Cd$_2$SnGeO$_6$ (R3) | HSE06@PBE | theoretical smallest direct gap: 2.499 eV